First-principles data

According to BLYP, K2ScTlCl6 in R3 (remark: doubtful: it includes the strain energy of another functional's geometry) has an E_form of -2.18 eV/atom.
At the hybrid DFT (HSE06) level, IrNi5 in P-62m (-1.5% biaxial strain in the (0001) plane) shows a calculated electronic band gap of 0.00 eV.
At the evGW0@r2SCAN level, Sc2P2Se3Te3 in Pm (at 4 GPa) (remark: doubtful) shows a calculated minimum direct band gap of 0.425 eV.
According to DFT (LDA), Sr2CoPd3Zn4 in P-4m2 has a magnetization M of 0.03 Bohr magnetons per atom.
According to PBEsol+U, tetragonal LaOF has a calculated minimum direct band gap of 4.688 eV.
According to BEEF-vdW, Hf3Ti2S5Se5 in Cm (-2% biaxial strain in the (010) plane) has an E_strain of 4.513 meV atom⁻¹ and a mean biaxial stress (tension positive) of -1.406 GPa.
At the hybrid DFT (HSE06) level, LaSH in P-6m2 (at 3 GPa) shows a calculated electronic band gap of 2.84 eV.
At the r2SCAN+D3(BJ) level, C8H12N4 in P-1 (+2.4% uniaxial strain along [001]) (remark: doubtful) shows a reciprocal of the direction-averaged inverse hole effective mass of 7.978 m0.
According to DFT-PBEsol, CoPtCu5 in Cm (+1% biaxial strain in the (001) plane) has a maximum distance from Pt to its first-shell neighbors of 2.637 Å and a lattice strain perpendicular to the (001) planes of -0.868 %.
At the DFT (r2SCAN) level, SrPtS2O in Cmcm shows a V/N of 19.8 Å3/atom.
At the PET-OMat-S (machine-learned potential) level, Pt5Sn2 in P4/mmm shows a G_VRH of 55.96 GPa, a VRH-averaged elastic modulus E of 151.3 GPa, a C11 of 223.4 GPa, a C12 of 144.9 GPa, a C13 of 143.0 GPa and a C33 of 220.5 GPa.
According to PET-MAD-S 1.6 (machine-learned potential), BaSrCl4 in P4/mmm has a K0 of 35 GPa.